Calculated properties

| Compound | Space group | Case | Theory | Remark | Result |
|---|---|---|---|---|---|
| Ni7Al | I4/mmm, #139 | (100)-oriented surface, 5.2-Å-thick slab | r2SCAN+rVV10 | - | density of states within about 0.2 eV of the Fermi level 1.158 states/eV per atom; spin polarisation near the Fermi level -71.48 %; largest spin moment on one atom 0.854 μB |
| CsTlBr4 (cesium tetrabromothallate(III)) | P2_12_12_1, #19 | Se(Br) defect (site 1 of 4), doped with 3.12% selenium | DFT-PBEsol | - | net spin moment of the cell 1 μB; largest spin moment on one atom 0.443 μB |
| Hf8Al4CN3 | P-3m1, #164 | neutral V(Hf) defect (site 4 of 4), 48-atom host supercell | MVS | - | density of states within about 0.4 eV of the Fermi level 0.311 states/eV per atom |
| MgCdZn4S6 | R3m, #160 | Al(Cd) defect, site fraction 1/4 | DFT-r2SCAN | - | lattice constant a 3.894 Å; lattice constant c 57.37 Å; mean distance from the doped site to its 4 nearest neighbours 2.276 Å; change in volume per atom -0.258 % |
| LaCrAs2 | - | (11-20) film, approximately 8 Å thick, indexed in the unit cell of the ordered structure | PBEsol+DMFT | - | largest lasting moment of a d shell in the paramagnet 3.648 μB; largest instantaneous moment of a d shell 3.844 μB |
| BSe (boron monoselenide) | R-3m, #166 | sheet, N = 2 layers | r2SCAN+D3(BJ) | - | ionization energy 5.44 eV |
| Mo5Se8Te2 | - | neutral Te-on-Se antisite (site 4 of 8) in a sheet, 30-atom cell, from the pure elements | DFT (LDA) | doubtful: it includes the strain energy of another functional's geometry | formation energy 0.65 eV |
| GaAlS3 | Cmc2_1, #36 | sheet, N = 2 layers | HSE06+D3 | - | mean distance to the nearest neighbour 2.275 Å; height between the outermost atoms 16.16 Å; mean spacing of the layers 9.422 Å |
| Ti2TaSb | P42/mmc | neutral Sb-on-Ta antisite, 32-atom cell | rev-vdW-DF2 | - | density of states within about 0.4 eV of the Fermi level 1.097 states/eV per atom |
| Mo2STe3 | Pmm2 | neutral S-on-Mo antisite (site 1 of 4), 24-atom cell | DFT-HSE06 | doubtful: a hybrid seldom loses a moment, so this one has probably kept a false state from its start | calculated gap between filled and empty levels 0.000 eV; net spin moment of the cell 0.000 μB; largest spin moment on one atom 0.001 μB |
| Nb2Rh | I4/mcm, #140 | (100)-oriented surface, 12.4-Å-thick slab | DFT-HSE06 | - | density of states within about 0.2 eV of the Fermi level 0.839 states/eV per atom |
| ScAu5 | C2/m, #12 | - | HSE12 | - | calculated band gap 0.00 eV |
| CaMnNiP2 | I-4m2, #119 | (100)-oriented surface, 7.5-Å-thick slab | DFT-HSE06 | - | magnetic moment 0.72 μB per atom |
| MnRh5In4 | P4/mmm | - | DFT-PBEsol | - | lattice constant a 3.155 Å; lattice constant c 15.75 Å; density 10.90 g/cm³; mean distance to the nearest neighbour 2.715 Å; shortest distance between two atoms 2.654 Å |
| Fe5Ag2Pt2Ni | Pmm2, #25 | - | HISS | - | magnetic moment 1.75 μB per atom |
| Zr3VTe8 | R-3m, #166 | sheet, N = 2 layers | DFT-r2SCAN | doubtful: the cells may be in different spin or electronic states, so their differences needn't come from the stated change | spin polarisation near the Fermi level 65.81 %; largest spin moment on one atom 1.985 μB |
| B5N2P2As | I-4m2, #119 | Si(B) defect (next to 2 N), site fraction 1/25 | GFN1-xTB (tight binding) | - | calculated widest gap near the Fermi level 0.472 eV; calculated gap between filled and empty levels 0.000 eV |
| RuNi2Cu | R3m | (11-20) surface, 6.4 Å film | DFT-r2SCAN | - | mean distance to the nearest neighbour 2.405 Å; distance between the film's outermost nuclei 5.065 Å; shortest distance between two atoms 2.336 Å |
| Y2Se3 (yttrium(III) selenide) | R-3c, #167 | (10-11)-oriented surface, 8.8-Å-thick slab | DFT-HSE06 | - | ionization energy 7.01 eV |
| HfNiAl | P-62m, #189 | (10-10)-oriented surface, 11.8-Å-thick slab | DFT-r2SCAN | - | density of states within about 0.2 eV of the Fermi level 0.521 states/eV per atom |
| Sn4SeTe3 | P2/c, #13 | neutral V(Te) defect (site 3 of 3), 32-atom host supercell | mBEEF | - | calculated gap between filled and empty levels 0.000 eV |
| HfZr3CN3 | P4mm, #99 | (110)-oriented surface, 11.4-Å-thick slab | BEEF-vdW | doubtful: it includes the strain energy of another functional's geometry | surface energy 1.55 J/m² |
| CoPt4Cu5 | P-1 | (001) surface, 11.3 Å film | DFT-r2SCAN | - | magnetic moment 0.29 μB per atom |
| Ba2SiO2S2 | P2_1/m, #11 | - | DFT-PBEsol | - | volume 21.3 Å³ per atom |
| Y2CoNiO6 | R-3, #148 | Mg(Ni) defect, site fraction 1/4 | N12-SX | - | calculated widest gap near the Fermi level 1.477 eV; calculated gap between filled and empty levels 1.477 eV; net spin moment of the cell 10 μB; largest spin moment on one atom 1.621 μB |
| NbAu2 | P6/mmm, #191 | (10-10)-oriented surface, 16.0-Å-thick slab | DFT (LDA) | - | work function 5.63 eV |
| In5Al3N8 | Pm, #6 | neutral V(In) defect (site 2 of 4), 32-atom host supercell | DFT-r2SCAN | - | net spin moment of the cell 3 μB; largest spin moment on one atom 0.604 μB |
| Co8MnAl3Ga4 | Pm-3m, #221 | - | SevenNet-0 (machine-learned potential) | - | formation energy -0.39 eV per atom |
| CrGaS3 | Cmc21 | - | r2SCAN+rVV10 | - | formation energy -0.99 eV per atom |
| RhAuSn2 | P-3m1, #164 | Ru(Rh) defect, site fraction 1/9 | DFT-PBEsol | - | density of states within about 0.4 eV of the Fermi level 0.468 states/eV per atom |
| Y2Sc3In3N8 | Cmm2, #35 | neutral V(N) defect (next to 1 In, 3 Sc and 2 Y), 32-atom host supercell | DFT-r2SCAN | - | mean outward shift of the defect site's first shell of neighbours 0.051 Å; largest shift of a host atom 0.278 Å |
| Ca3PdGa3Ge2 | P-62m, #189 | - | DFT-HSE06 | doubtful: it includes the strain energy of another functional's geometry | formation energy -0.67 eV per atom |